Simulation summary

hydroxylated wurtzite ZnO(0001), with 5.6 bridging OH per nm², surface O atom (bonded to 2 Zn, and to Sn of the adsorbate; 0.2 Å above the adsorbate-free surface's top heavy atom) beside the adsorbed product of the step O-H* + SnMe(NMe2)3 → O-SnMe(NMe2)2* + HNMe2, coverage 0.92 per nm² by r2SCAN ΔSCF on r2SCAN+rVV10 geometries (remark: its lab check passed, but had no case like this; the slab has an unscreened polarization field; the slab's own field lowers the top's lines by roughly 0.2 eV against the substrate's; the product may have lower forms) => BE(O 1s) relative to E_vac of the surface prior to adsorption (single-line experimental calibration) 532.34 eV, O 1s core-level shift with respect to the substrate line -0.93 eV, O 1s CLS in the initial-state approximation, relative to the substrate peak -0.86 eV
amorphous HfO2 film with TaN(001) top and bottom electrodes and 4.8 × 10¹⁴ cm⁻² of extra oxygen, O atom (bonded to 1 Si at 1.64 Å and 2 Hf at 2.08 to 2.20 Å; bonded to the added Si; 4.3 Å into the amorphous HfO2 from the electrode's outer plane) at Si on Hf's site (3.0 Å into the amorphous HfO2 from the electrode's outer plane) in a stack by LAK ΔSCF on r2SCAN geometries (remark: atoms' shifts narrowly missed their lab check; one small model of the interface; the stack has a lower, rebuilt form; includes a wider rearrangement of the stack; the oxide's binding energies are probably too high) => O 1s CEBE (zero at E_F, scale calibrated to one measured line) 531.91 eV
clean (001) face of HfO2 in the monoclinic phase, surface O atom (bonded to 2 Hf; level with the adsorbate-free surface's top heavy atom) beside reacted Ta(NMe2)5 (split into C8H24N4Ta (on Hf and O) and C2H6N (on Hf)), surface coverage 0.95 nm⁻² by r2SCAN ΔSCF on r2SCAN+rVV10 geometries (remark: its lab check passed, but had no case like this; the surface is metastable, as it has a lower form; includes a rearrangement of the slab; other products may be lower) => BE(O 1s) relative to E_vac of the surface prior to adsorption (single-line experimental calibration) 534.91 eV, O 1s core-level shift with respect to the substrate line -1.14 eV, O 1s CLS in the initial-state approximation, relative to the substrate peak -1.10 eV, final-state term of ΔE_B(O 1s) relative to the substrate peak -0.04 eV
hydroxylated (-111) face of monoclinic-phase ZrO2 bearing 4.5 bridging OH groups per square nanometer, surface O atom (bonded to H and Zr; accepting an H bond from O; 0.3 Å above the adsorbate-free surface's top heavy atom) beside intact adsorbed CO2, surface coverage 0.75 nm⁻² by PBEsol ΔSCF on r2SCAN+rVV10 geometries (remark: its lab check passed, but had no case like this; a bond of the surface opens) => BE(O 1s) relative to E_vac of the surface prior to adsorption (single-line experimental calibration) 535.61 eV, O 1s core-level shift with respect to the substrate line 0.78 eV
amorphous SiO2 with 4.1 OH per nm², surface O atom (bonded to Si, and to N of the adsorbate; 1.1 Å below the adsorbate-free surface's top heavy atom) beside adsorbed atomic N, coverage 0.69 per nm² by PBEsol ΔSCF on r2SCAN+rVV10 geometries (remark: its lab check passed, but had no case like this; one small patch, and a learned potential made the glass; the surface is metastable, as it has a lower form; a bond of the surface opens) => BE(O 1s) relative to E_vac of the surface prior to adsorption (single-line experimental calibration) 539.28 eV, O 1s core-level shift with respect to the substrate line 1.12 eV
adsorbate-free Ge(100) with buckled Ge-Ge dimers in a p(2×2) arrangement, O atom (in OH; bonded to H, and to Ge of the surface) of the adsorbed product of the step H2O → OH* + H* (H2O dissociates at a bond to H), surface coverage 0.78 nm⁻² by r2SCAN ΔSCF on r2SCAN+rVV10 geometries (remark: the product may have lower forms) => BE(O 1s) relative to E_vac of the surface prior to adsorption (single-line experimental calibration) 536.07 eV
hydroxylated h-La2O3(0001) with 10.0 OH nm⁻², surface O atom (bonded to H and 2 La; 0.1 Å above the adsorbate-free surface's top heavy atom) beside reacted HCOOH (split into CHO2 (on La) and H (on O)), surface coverage 0.83 nm⁻² by HSE06 ΔSCF on r2SCAN+rVV10 geometries (remark: its lab check passed, but had no case like this; one of several forms of this termination; the surface is metastable, as it has a lower form; other products may be lower; a little less sure, as it converged slowly) => BE(O 1s) relative to E_vac of the surface prior to adsorption (single-line experimental calibration) 534.01 eV
clean TiN(100), O atom (bonded to C, and to Ti of the surface; one of 2 alike) of intact adsorbed RuCpEt(CO)2, surface coverage 0.86 nm⁻² by r2SCAN ΔSCF on r2SCAN+rVV10 geometries (remark: its lab check passed, but had no case like this) => BE(O 1s) relative to the Fermi edge with single-line experimental calibration 532.14 eV
hydroxyl-terminated α-Al2O3(0001) at a bridging OH coverage of 15.3 nm⁻², surface O atom (bonded to 2 Al, and to Co of the adsorbate; accepting an H bond from O; 0.1 Å below the adsorbate-free surface's top heavy atom) beside the adsorbed product of the step O-H* + CoCp(CO)2 → O-Co(CO)2* + CpH, surface coverage 0.73 nm⁻² by HSE06 ΔSCF on r2SCAN+rVV10 geometries (remark: its lab check passed, but had no case like this; the product may have lower forms) => BE(O 1s) relative to E_vac of the surface prior to adsorption (single-line experimental calibration) 533.47 eV, O 1s core-level shift with respect to the substrate line -0.69 eV
bare (0001)-oriented β-Si3N4 surface, O atom (bonded to H and C; donating an H bond to N) of intact adsorbed HCOOH, surface coverage 0.67 nm⁻² by r2SCAN ΔSCF on r2SCAN+rVV10 geometries (remark: its lab check passed, but had no case like this; the surface is metastable, as it has a lower form; at best metastable, as a reacted form is lower) => BE(O 1s) relative to E_vac of the surface prior to adsorption (single-line experimental calibration) 537.98 eV
adsorbate-free W (110) facet, O atom (in C11H10Co2O5; bonded to C, and to 2 W of the surface) of the adsorbed product of the step CCTBA → CO* + C11H10Co2O5* (CCTBA dissociates at its Co-C bond), surface coverage 0.88 nm⁻² by r2SCAN ΔSCF on r2SCAN+rVV10 geometries (remark: its lab check passed, but had no case like this; the product may have lower forms) => BE(O 1s) relative to the Fermi edge with single-line experimental calibration 531.40 eV
bare rutile-phase TiO2 (110) substrate, surface O atom (bonded to 2 Ti, and to Hf of the adsorbate; level with the adsorbate-free surface's top heavy atom; one of 2 alike) beside reacted Hf(NMe2)4 (split into C6H18HfN3 (on O and Ti) and C2H6N (on Ti)), surface coverage 0.87 nm⁻² by PBEsol ΔSCF on r2SCAN+rVV10 geometries (remark: its lab check passed, but had no case like this; other products may be lower) => BE(O 1s) relative to E_vac of the surface prior to adsorption (single-line experimental calibration) 535.95 eV, O 1s core-level shift with respect to the substrate line -0.16 eV
AlN(10-10) with one OH on each surface Al atom and one H on each surface N atom, surface O atom (bonded to H and Al, and to Si of the adsorbate; donating an H bond to O; level with the adsorbate-free surface's top heavy atom; one of 2 alike) beside intact adsorbed SiCl4, surface coverage 1.08 nm⁻² by PBEsol ΔSCF on r2SCAN+rVV10 geometries (remark: its lab check passed, but had no case like this; the surface is metastable, as it has a lower form; at best metastable, as a reacted form is lower) => BE(O 1s) relative to E_vac of the surface prior to adsorption (single-line experimental calibration) 537.54 eV
bare Cu(111), O atom (in C11H10Co2O5; bonded to C; O-C 1.16 Å; one of 4 alike) of the adsorbed product of the step CCTBA → CO* + C11H10Co2O5* (CCTBA dissociates at its Co-C bond), coverage 1.14 per nm² by r2SCAN ΔSCF on r2SCAN+rVV10 geometries (remark: its lab check passed, but had no case like this; the product may have lower forms) => BE(O 1s) relative to the Fermi edge with single-line experimental calibration 531.87 eV
β-phase Ga2O3 (010) facet with a hydroxyl layer of 5.8 terminally bound and 5.8 bridge-bonded OH per nm², surface O atom (bonded to Ga, and to Hf of the adsorbate; 0.1 Å below the adsorbate-free surface's top heavy atom) beside reacted HfCp(NMe2)3 (turned into C11H25HfN3 (with H2 from the slab, on O)), surface coverage 0.73 nm⁻² by HSE06 ΔSCF on r2SCAN+rVV10 geometries (remark: its lab check passed, but had no case like this; other products may be lower) => BE(O 1s) relative to E_vac of the surface prior to adsorption (single-line experimental calibration) 535.04 eV, O 1s core-level shift with respect to the substrate line -0.72 eV
bare θ-TaN(0001), ending in Ta, O atom (in CH3O; bonded to C, and to 3 Ta of the surface) of reacted MeOH (split into CH3O (on Ta) and H (on Ta)), surface coverage 1.12 nm⁻² by RPBE ΔSCF on r2SCAN+rVV10 geometries (remark: its lab check passed, but had no case like this; the surface is metastable, as it has a lower form; other products may be lower) => BE(O 1s) relative to the Fermi edge with single-line experimental calibration 532.68 eV